DFT results

PBEsol predicts that As substituting for Ge (next to 2 Ge and 2 Sn) in Sn3SiGe2 [Imm2] (10% As) has a density of states within about 0.4 eV of the Fermi level of 0.160 states/eV per atom.
PBEsol predicts that the orthorhombic NiPdCo2 (110) surface [Pmmm, No. 47] (4.2 Å film) has a net magnetic moment of 1.18 μB per atom.
PBE gives CoNi2Si6 [Immm] (remark: doubtful: it includes the strain energy of another functional's geometry) a formation energy of -0.37 eV per atom.
r²SCAN predicts that a neutral Ag vacancy (V_Ag) in tetragonal AgLaSb2 [P4/nmm, No. 129] (32-atom cell) has a mean outward shift of the defect site's first shell of neighbours of -0.029 Å and a largest shift of a host atom of 0.087 Å.
LDA gives the FeB-type TiSi (010) surface (5.4 Å film) (remark: doubtful: it includes the strain energy of another functional's geometry) a surface energy of 2.37 J/m².
PBEsol predicts that the hexagonal SnNaN (11-20) surface [P6_3mc, No. 186] (10.0 Å film) has a surface energy of 0.88 J/m².
PBE+D3(BJ) gives a neutral Cl vacancy (V_Cl) (site 1 of 2) in rhombohedral RbCsO6Cl2 [R3m, No. 160] (30-atom cell) a net spin moment of the cell of 1 μB and a largest spin moment on one atom of 0.378 μB.
r²SCAN predicts that a neutral Se vacancy in SrSe [Fm-3m] (32-atom cell) has a largest spin moment on one atom of 0.000 μB.
PBEsol gives the tetragonal NbRuSr2O6 (100) surface [I4/m, No. 87] (8.4 Å film) a density of states within about 0.2 eV of the Fermi level of 0.361 states/eV per atom, a spin polarisation near the Fermi level of -73.39 % and a largest spin moment on one atom of 0.552 μB.
PBEsol gives tetragonal TiZrSr2O6 [P4/mmm, No. 123] a volume of 12.9 Å³ per atom.
MACE-MPA-0+D3(BJ) (machine-learned potential) predicts that orthorhombic AlGaZnO4 [Imma, No. 74] has a formation energy of -2.41 eV per atom.
MACE-MPA-0 (machine-learned potential) predicts that Mo3InSe3 [P63/m] has a volume of 23.0 Å³ per atom.
PBEsol gives the (101) surface of RuSn2 [I4/mcm] (8.5 Å film) a mean distance to the nearest neighbour of 2.686 Å, a distance between the film's outermost nuclei of 6.989 Å and a shortest distance between two atoms of 2.646 Å.
SevenNet-0 (machine-learned potential) gives a neutral N vacancy (V_N) (site 6 of 8) in monoclinic Sn3GeSi2N8 [Pm, No. 6] (28-atom cell, from the pure elements) a formation energy of 0.47 eV.
LDA gives triclinic Sn3HfCa4O12 [P-1, No. 2] a mean electron effective mass of 0.47 electron masses.
PBE+D3(BJ) gives the tetragonal GaIn2P3 (100) surface [I-4m2, No. 119] (8.2 Å film) a calculated band gap of 1.25 eV.
SevenNet-l3i5 (machine-learned potential) predicts that As incorporated on the Te sublattice (As_Te) (site 1 of 4) in rhombohedral HgCd3Te4 [R3m, No. 160] (1 in 16) has a substitution energy of 0.94 eV.
r²SCAN gives the (11-20) surface of RuRh [R-3m] (6.7 Å film) (remark: doubtful: it includes the strain energy of another functional's geometry) a surface energy of 2.81 J/m².
optB88-vdW predicts that a neutral Se vacancy (V_Se) (next to 1 Hf and 2 Ti) in monoclinic TiHf2Se6 [C2/m, No. 12] (27-atom cell) has a density of states within about 0.4 eV of the Fermi level of 0.389 states/eV per atom.
PBE predicts that Cl incorporated on the N sublattice (Cl_N) (next to 2 Hf and 4 Ti) in tetragonal TiHf3C2N2 [P4mm, No. 99] (1 in 8) (remark: doubtful) has a substitution energy of 2.37 eV.
r²SCAN predicts that the (010) surface of ZrTi2N3 [Immm] (8.8 Å film) has a work function of 2.50 eV.
LDA (VWN) predicts that Cu [Fm-3m] has a density of states within about 0.4 eV of the Fermi level of 0.287 states/eV per atom.
LDA gives the tetragonal Al3Ru2 (001) surface [I4/mmm, No. 139] (21.4 Å film) a surface energy of 1.45 J/m².
PBE predicts that RuCoNi2Si8 [P2/m] has a density of states within about 0.4 eV of the Fermi level of 0.283 states/eV per atom.